Germanium at the antimony position in rhombohedral SbSeCl (No. 166) (1 out of 8) was studied in r2SCAN+D3(BJ) (remark: doubtful: the moment doesn't fit the electron count, so bands are partly filled on this k-mesh), where its calculated widest gap near the Fermi level equals 0.560 eV and its calculated gap between filled and empty levels equals 0.000 eV. Within vdW-DF-cx+U, Fe substituting for Ni (site 2 of 2) in α-NiMoO4 (C2/m) (1 in 4) (remark: doubtful) is found to have a calculated widest gap near the Fermi level of 1.594 eV. In the lab, undoped NiMoO4 (C2/m) shows a band gap of 2.2 eV. tetragonal Zr₃Pt₄Sb₄ (No. 121) was studied in HSE, where its calculated widest gap near the Fermi level equals 1.428 eV and its calculated gap between filled and empty levels equals 1.428 eV. Within HSE06+D3(BJ), tellurium at the sulfur position (site 2 of 5) in trigonal Hf₄ZrS₅Se₅ (No. 156) (1 out of 15) is found to have a calculated widest gap near the Fermi level of 1.031 eV and a calculated gap between filled and empty levels of 1.031 eV. Within DD-RSH-CAM, rhombohedral MgY₂HfO₆ (No. 146) is found to have a calculated widest gap near the Fermi level of 7.911 eV and a calculated gap between filled and empty levels of 7.911 eV. Within GW (G0W0 from PBE), neutral antisite tellurium on the tin sublattice (site 3 of 3) in triclinic Pb₃CdSn₃Te₇ (No. 1) (28-atom simulation cell) is found to have a calculated widest gap near the Fermi level of 0.452 eV and a calculated gap between filled and empty levels of 0.452 eV. Within HSE, neutral antisite iodine on the thallium sublattice in rhombohedral TlIO₃ (No. 160) (45-atom simulation cell) is found to have a calculated widest gap near the Fermi level of 2.501 eV, a calculated gap between filled and empty levels of 1.113 eV, a net spin moment of the cell of 2 μB and a largest spin moment on one atom of 1.310 μB. Within N12-SX, magnesium at the hafnium position in ferroelectric orthorhombic HfO₂ (1 out of 8) is found to have a calculated widest gap near the Fermi level of 4.332 eV, a calculated gap between filled and empty levels of 1.402 eV, a net spin moment of the cell of 2 μB and a largest spin moment on one atom of 0.665 μB. When undoped HfO2 (amorphous) is measured, the band gap is 5.7 eV (electron energy loss spectroscopy).